Computed values

At the r2SCAN+rVV10 level, the reaction Mo(CO)6 → Mo(CO)5* + CO* at a full inhibitor layer of trichloro(propyl)silane (bound by Si(nPr)Cl3 → SiC3H7* + 3 Cl*; 1.3 per nm²) on bare W(110) (1.48 nm² cell) (remark: not checked against measurements; the inhibitors move aside, over an unknown barrier) shows an energy of the adsorbed products relative to the separated reactants of -3.71 eV. According to binary-encounter-Bethe (BEB) theory on Hartree-Fock orbitals with an ωB97M-V threshold, gaseous HfCp(OH)3 (name: (cyclopentadienyl)trihydroxohafnium) (remark: not checked against measurements; Hartree-Fock's electronic state may differ from DFT's) has a Maxwell-averaged electron ionisation rate coefficient ⟨σv⟩ at Te = 2 eV of 5.3e-16 m³/s, a Maxwell-averaged electron ionisation rate coefficient ⟨σv⟩ at Te = 3 eV of 3.9e-15 m³/s, a Maxwell-averaged electron ionisation rate coefficient ⟨σv⟩ at Te = 5 eV of 2.4e-14 m³/s and a Maxwell-averaged electron ionisation rate coefficient ⟨σv⟩ at Te = 10 eV of 1.3e-13 m³/s.